Computed values

compound & symmetry & method & remark & ΔH_mix relative to Pt3Pd2Ni3Si4 (Pm) and Ir3Pd2Ni3Si4 (Pm) [meV/atom] \\
\hline
IrPt2Pd2Ni3Si4 & No. 6 & r²SCAN & doubtful: it includes the strain energy of another functional's geometry & -11.05 \\